First-principles data

| crystal | symmetry | system | theory | remark | result |
|---|---|---|---|---|---|
| strontium nitride (Sr3N2) | Ia-3, cubic | Va_{N}^{×} defect, under nitrogen-rich conditions | r²SCAN | - | formation energy E_f 1.34 eV |
| Cd2MgTe2S | Cmc2_1, orthorhombic | - | r²SCAN+rVV10 | - | magnetic moment per atom 0.00 Bohr magnetons per atom |
| ZnMg2S3 | Cc, monoclinic | - | r²SCAN | - | shallow-donor binding energy in the hydrogenic effective-mass approximation 81.7 meV; orbit radius of a donor electron in the hydrogenic model 12.7 Å; static dielectric constant for point-charge screening 7.0 |
| LiAg3 | Pm-3m | - | r²SCAN | - | bulk elastic modulus 76 GPa |
| In5Gd3O12 | Ia-3d, cubic | - | r²SCAN | the magnetic order is undecided | magnetic moment per atom 1.05 Bohr magnetons per atom |
| BaSr2Y2Cu2PtO10 | Cm | - | HSE | - | calculated smallest valence-to-conduction band separation at the same k-point 3.67 eV |
| Ni7Si3 | C2/m, monoclinic | - | revTPSS | - | formation energy per atom -0.56 eV/atom |
| Bi8Pd3La4 | P-4m2, tetragonal | - | r²SCAN+rVV10 | - | volume 28.5 Å3/atom |
| TlBC4N4 | I41/a | - | r²SCAN+rVV10 | - | volume 16.9 Å3/atom |
| Zn8RhSi7Sb16 | I-4, tetragonal | - | GGA-PBEsol | - | D_calc 5.35 g/cm³; formation energy with respect to competing phases 123 meV/atom; DOS at E_F 0.16 per eV per atom |
| MgSc2O(10-11) surface | P6_3/mmc, hexagonal | - | r²SCAN+rVV10 | - | specific surface energy 1.33 J/m² |
| NaNdC2O6 | Pmc2_1, orthorhombic | - | r²SCAN | 4f moments left out | magnetic moment per atom 0.00 Bohr magnetons per atom |
| AlY | Cmcm, orthorhombic | - | GGA-PBEsol | the magnetic order is undecided | magnetic moment per atom 0.08 Bohr magnetons per atom |
| Pb3Zr5S | P6_3/mcm, hexagonal | - | r²SCAN | - | bulk elastic modulus 114 GPa |
| As4Se4 | P21/c | - | HSE06 with spin-orbit coupling where it matters, averaged at 300 K, over all directions | - | average hole effective mass (HSE06) 1.26 m₀ |
| CoGd3Ge2 | Pnma, orthorhombic | - | r²SCAN | - | magnetic moment per atom 3.51 Bohr magnetons per atom |